crystal & system & method & mean length of the stretching bonds [Å] & Cartesian force constant between the bond's two atoms (along the bond) [eV/Å²] & hydrogen-bond length from H to O [Å] \\
\hline
SiO$_2$(101) (α-cristobalite, 4.9 single silanols/nm²) & band of the O-H stretch of weakly hydrogen-bonded OH bonded to Si (the lower in wavenumber of 2 such; 2 modes per cell) at the reacting site before the step O-SiMe3* + Si2Cl6 → O-Si(SiCl3)Cl2* + SiMe3Cl (earlier: SiMe3(NMe2) binds at O-H and loses NMe2 as HNMe2; SiCl3 = trichlorosilyl), 1.6 nm² cell & r2SCAN+rVV10 & 0.968 & 47.0 & 2.32 \\